Computed values

Formula; Symmetry; Functional; Remark; DOS within ~0.4 eV of EF [states/eV per atom]; Largest local magnetic moment (spin contribution) [Bohr magnetons]
K2OsRuO6; #166; r²SCAN; doubtful; 0.283; 1.306